{"formula": "bare β-Si3N4 (0001) surface", "case": "surface Si atom (bonded to 3 N, and to N of the adsorbate; 0.3 Å below the adsorbate-free surface's top heavy atom) beside reacted SiMe3(NMe2) (split into C4H11NSi (on N and Si), H (on N) and CH3 (on Si)), areal coverage of 0.67 per square nanometer", "xc": "PBEsol ΔSCF on r2SCAN+rVV10 geometries", "remark": "its lab check passed, but had no case like this; the surface is metastable, as it has a lower form; other products may be lower", "Si 2p3/2 core-level binding energy (CLBE, from the surface's pre-adsorption vacuum level, aligned to one measured peak) [eV]": 107.82, "Si 2p3/2 binding energy shift relative to the substrate peak [eV]": 1.10}
{"formula": "SiO2 (amorphous, 4.1 surface OH per nm²)", "case": "Si atom (in H8NSi3; bonded to 2 H and N, and to O of the surface) of the adsorbed product of the step O-H* + SiH3(NSi2H6) → O-SiH2(NSi2H6)* + H2, areal coverage of 0.69 per square nanometer", "xc": "PBEsol ΔSCF on r2SCAN+rVV10 geometries", "remark": "its lab check passed, but had no case like this; one small patch, and a learned potential made the glass; the surface is metastable, as it has a lower form; the product may have lower forms", "Si 2p3/2 core-level binding energy (CLBE, from the surface's pre-adsorption vacuum level, aligned to one measured peak) [eV]": 107.35, "Si 2p3/2 binding energy shift relative to the substrate peak [eV]": -1.24}